Calculated properties

gas-phase reaction Zr(NMe2)3(acac) → Zr(NMe2)3 + acac, acac: acetylacetonato
functional: r2SCAN-D4//PBE0-D3(BJ)
remark: not checked against measurements
ΔH_diss(298 K) of the bond: 489.6 kJ mol⁻¹

In₂O₃ in the amorphous state, In atom (bonded to 5 O at 2.09 to 2.19 Å), defect-free, quenched sample 3
functional: LAK on r2SCAN geometries
remark: such values missed their lab check, which had only other elements; a learned potential made the glass
¹¹⁵In nuclear quadrupole coupling constant (C_Q): 136 MHz